HSEsol gives cubic AuMgSb (space group F-43m, #216) a calculated VBM–CBM gap of 0.00 eV.
HSEsol gives tetragonal In3MgBa (space group I-4m2, #119) (at 2 GPa) a calculated VBM–CBM gap of 0.00 eV.
LDA gives cubic NbKO3 (space group Pm-3m, #221) a calculated VBM–CBM gap of 1.54 eV.
HSE06 gives monoclinic Ga4YLaCa2Si4 (space group C2/m, #12) (on the lattice of Ca2LaYAl4Si4) a calculated VBM–CBM gap of 0.00 eV.